{"compound": "NaBaIn2GaP4", "space_group": "P-42m", "method": "PET-MAD-S 1.6 (machine-learned potential)", "remark": "doubtful: the cell and its end members may not have kept one structure", "NaBaIn3P4–NaBaGa3P4 mixing energy (P-43m endmembers as reference) [meV per atom]": -14.15}